Crystal	Symmetry	Theory	Coefficient of linear thermal expansion parallel to c at 300 K from DFT with the r2SCAN functional [×10⁻⁶ K⁻¹]
B<sub>2</sub>Ru<sub>3</sub>Tm	P6/mmm, no. 191	r2SCAN, quasi-harmonic to first order	7.1